compound & space group & case & theory & remark & result \\
\hline
KAuS3 & C2/c & (001) surface, 13.8 Å film & GGA-PBEsol & - & ionization energy 4.9 eV \\
Na2ThF6 & P-31m & neutral Na interstitial, 27-atom cell, from the pure elements & mBEEF & doubtful: it includes the strain energy of another functional's geometry & energy of formation 1.2 eV \\